formula, case, method, remark, result
gas-phase dissociation ScH(NMe2)2 → ScH(NMe2) + NMe2, -, B2GP-PLYP-D3(BJ)//ωB97X-D3(BJ), not checked against measurements, bond dissociation energy (BDE) at 0 K 3.93 eV
the transition state in the aqueous cleavage of the W-O bond of WO2(OH)-OWO2OH (a cluster model of WO3) by water, "2 further explicit waters, in pure water, hydrolysis; at this point: W-O breaks", B3LYP-D4/C-PCM, -, W–O distance to the leaving group 2.981 Å; magnitude of the imaginary wavenumber 43 cm^-1